{"compound": "low-density a-InGaZnO4 (ρ = 5.53 g/cm³)", "system": "O atom (bonded to 4 In; 3.18 Å from the defect) at an O vacancy holding two H (charge +2; as one H on metal and a hydroxyl; the missing O was bonded to 2 In and 2 Zn; nearest metals In at 1.9 Å, In at 2.1 Å, Zn at 2.4 Å, Zn at 3.1 Å and Ga at 3.6 Å)", "method": "r2SCAN", "remark": "not checked against measurements; a learned potential made the glass; without the cell's charged background, about 0.2 eV higher per unit of positive charge; with the core hole its sign may differ", "initial-state O 1s core-level shift (CLS) from the mean O binding energy in the defect-free film [eV]": -0.15, "initial-state chemical shift of the O 1s XPS binding energy from the same atom's defect-free value [eV]": 0.30}